When monoclinic SnGeSb4S8 [Cm] is calculated with SevenNet-0 (machine-learned potential) (remark: doubtful: it includes the strain energy of another functional's geometry), the enthalpy of formation is -0.23 eV/atom.
When a neutral Os vacancy in orthorhombic OsB2 [Pmmn] (24-atom cell, B-rich) is calculated with WC (remark: doubtful: it includes the strain energy of another functional's geometry), the formation energy E_f is 2.69 eV.